Q: What does r²SCAN give for monoclinic MgGe(PO$_4$)$_2$ (space group C2/m, monoclinic)?
A: The net magnetic moment μ is 0.00 μB per atom.

Q: What does r²SCAN give for tetragonal CaTh(AsO$_4$)$_2$ (space group I$\bar{4}$m2, tetragonal)?
A: The net magnetic moment μ is 0.00 μB per atom.